DFT results

rev-vdW-DF2 gives CH3C(C)CHC(C)CH2 on Ru(10-15) a nearest surface Ru distance from adsorbate C of 2.02 Å, a nearest surface Ru distance from adsorbate H of 1.97 Å, a max. C-C bond length (adsorbate) of 1.51 Å and a r(C–H) within the adsorbate of 1.16 Å.
rev-vdW-DF2 predicts that c-[CCCCHCHCH] adsorbed on RuAl(100) with Al termination has a nearest surface Ru distance from adsorbate C of 2.31 Å, a nearest surface Al distance from adsorbate C of 1.96 Å, a max. C-C bond length (adsorbate) of 1.43 Å and a r(C–H) within the adsorbate of 1.09 Å.